[BEEF-vdW] hexagonal Ag3Mg (0001) (P63/mmc), d_slab = 9.5 Å (remark: doubtful: it includes the strain energy of another functional's geometry): surface energy = 0.77 J/m2
[r2SCAN] monoclinic Co3Cu3Ta2 (010) (Cm), d_slab = 5.4 Å (remark: doubtful: it includes the strain energy of another functional's geometry): surface energy = 2.74 J/m2
[r2SCAN+SOC] hexagonal GaMgPd (10-10) (P-62m), d_slab = 8.5 Å (remark: doubtful: it includes the strain energy of another functional's geometry): surface energy = 1.13 J/m2
[SevenNet-0 (machine-learned potential)] SrPO3F (P21/c), (001) surface, 10.3 Å film: surface energy = 0.28 J/m2
[PET-OMat-S (machine-learned potential)] tetragonal AuRuTi2 (110) (P4/mmm), d_slab = 4.3 Å: surface energy = 1.58 J/m2
[r2SCAN] orthorhombic HfN2Ti2 (010) (Immm), d_slab = 6.1 Å: surface energy = 1.94 J/m2
[HSE06] rhombohedral LuS2Tl (11-20) (R-3m), d_slab = 7.7 Å: surface energy = 0.63 J/m2
[HSE06] monoclinic CGeSi (010) (Cm), d_slab = 5.0 Å (remark: doubtful: it includes the strain energy of another functional's geometry): surface energy = 1.43 J/m2